First-principles data

| Compound | Symmetry | System | Theory | Remark | Result |
|---|---|---|---|---|---|
| monoclinic YSbS3 | No. 11 | - | DFT-PBEsol | - | direction-averaged hole mass m_h (harmonic mean) 0.609 m_0; arithmetic mean of the Voigt and Reuss shear moduli 31.94 GPa; E_VRH 82.22 GPa; ν_H 0.287; isotropic aggregate V_P 4.837 km s⁻¹ |
| BaSrTl4S4 | P2/m | - | r2SCAN+rVV10+SOC | - | direction-averaged hole mass m_h (harmonic mean) 0.356 m_0; energy of mixing ΔE_mix (reference states: BaTl2S2 and SrTl2S2, both in space group R-3m) 4.061 meV per atom |
| cubic scandium fluoride | - | - | DFT-PBEsol | doubtful | direction-averaged hole mass m_h (harmonic mean) 3.372 m_0 |
| monoclinic SrCaTa2N2O4 | No. 6 | - | AM05 | doubtful | direction-averaged hole mass m_h (harmonic mean) 0.699 m_0 |
| CsTlK2S2 | Pmn21 | - | DFT-PBEsol | - | direction-averaged hole mass m_h (harmonic mean) 1.158 m_0; median of the optical transition energies 4.477 eV |
| BiNbO4 | C2/c | - | DFT-r2SCAN | - | direction-averaged hole mass m_h (harmonic mean) 0.753 m_0 |
| monoclinic LuInI6 | No. 5 | two-dimensional structure, 2-layer stack | rev-vdW-DF2 | doubtful | direction-averaged hole mass m_h (harmonic mean) 0.571 m_0 |
| rhombohedral AuAlS2 | No. 166 | - | DFT-PBEsol | - | direction-averaged hole mass m_h (harmonic mean) 0.603 m_0; arithmetic mean of the Voigt and Reuss shear moduli 30.72 GPa; E_VRH 82.39 GPa; elastic stiffness c11 113.8 GPa; elastic stiffness c12 38.75 GPa |